Calculated properties

Compound & System & Functional & Remark & Result \\
\hline
rutile TiO$_{2}$(110) slab chlorinated to 2.6 terminal Cl and 2.6 bridging Cl per square nanometer & etch step *TiCl2 + HCl(g) → *TiCl2-Cl + H (on 1 O) (HCl splitting its H-Cl bond), site with four Ti–O bonds (1.83, 1.84, 1.96, 2.01 Å) and two Ti–Cl bonds (2.47, 2.50 Å) on one Ti in the starting structure, 1.15 nm² per cell & r2SCAN+rVV10 & includes the strain of a crowded layer; sensitive to the slab's thickness; the saddle covers only a later part of the step & Bader charge of the reacting Ti atom at the transition state 2.26 e; Bader charge of the reacting O atom at the transition state -1.25 e; Bader charge of the reacting Cl atom at the transition state -0.43 e; Bader charge of the reacting H atom at the transition state 0.43 e \\
bare C54-phase TiSi$_{2}$(001) & reaction MoO2Cl2 → MoO2Cl* + Cl* at a full inhibitor layer of 3-hexyne (bound by hexyne → C6H9* + H*; 2.6 per nm²), less one molecule per cell,, simulation cell cross-section 1.57 nm² & r2SCAN+rVV10 & the slab has a lower form & Bader charge of the reacting Ti atom at the transition state 1.39 e; Bader charge of the reacting Si atom at the transition state -0.58 e; Bader charge of the reacting Mo atom at the transition state 1.86 e; Bader charge of the reacting Cl atom at the transition state -0.63 e \\
clean TiN(100) & reaction Mo(NtBu)2(NMe2)2 → Mo(NtBu)2(NMe2)* + NMe2* (Mo(NtBu)2(NMe2)2 = bis(tert-butylimido)bis(dimethylamido)molybdenum) at a full inhibitor layer of ethanol (bound by EtOH → C2H5O* + ½ H2; 6.7 per nm²), less one molecule per cell,, simulation cell cross-section 1.78 nm² & r2SCAN+rVV10 & - & Bader charge of the reacting Ti atom at the transition state 1.97 e; Bader charge of the reacting Mo atom at the transition state 2.09 e; Bader charge of the reacting N atom at the transition state -1.14 e \\